At the rev-vdW-DF2 level, SiH3SiH2 adsorbed on the (211) surface of iridium precovered with 1.6 hfac per nm² (1.82 nm² cell, hfac: hexafluoroacetylacetonate) (remark: a bond is so stretched that an adsorbate may be little more than its pieces) shows a nearest surface Ir distance from adsorbate Si of 2.35 Å, a nearest surface Ir distance from adsorbate H of 1.64 Å, a longest Si–H bond in the adsorbed species of 1.50 Å and a r(Si–Si) within the adsorbate of 2.35 Å.